[rev-vdW-DF2] MoP(PF3)* → MoP* + PF3* on the Mo/N-terminated β-Mo2N(001) surface (remark: an earlier saddle may be higher; further bonds break past the saddle): length of the breaking Mo-P bond in the transition state = 3.31 Å, imaginary frequency of the transition state (magnitude, rigid slab) = 36 1/cm, net QTAIM charge on the adsorbate in the transition state = -1.06 e, zero-point energy correction to the forward activation energy = -0.02 eV